{"compound": "bixbyite In₂O₃", "space_group": "Ia-3, No. 206", "system": "H-Zn pair (Hᵢ–Zn_In), charge +1, spin 1/2, on the In site with 6 O at a mean 2.19 Å, about C1 symmetry, nucleus: In with 6 O at 2.13 to 2.29 Å, 4.79 Å from the atom with the most spin", "method": "DD-PBE0 on HSE06 geometries", "remark": "the isotropic part lacks core polarization", "¹¹⁵In isotropic hyperfine constant [MHz]": -45.9, "b(¹¹⁵In) (A∥ = a + 2b) [MHz]": 1.56}
{"compound": "InGaZnO₄", "space_group": "P2/m, No. 10", "system": "Ga vacancy (V_Ga), Ga and Zn ordered in rows, charge 0, spin 1/2, about C1 symmetry, nucleus: In with 6 O at 2.13 to 2.22 Å, 4.74 Å from the atom with the most spin", "method": "DD-PBE0 on HSE06 geometries", "remark": "the state is in doubt; the isotropic part lacks core polarization", "¹¹⁵In isotropic hyperfine constant [MHz]": -6.95, "b(¹¹⁵In) (A∥ = a + 2b) [MHz]": -0.21}